Computed values

compound	space group	theory	bulk modulus K [GPa]
Fe1 Ir2	P2<sub>1</sub>/m, no. 11	PET-OMat-S (machine-learned potential)	301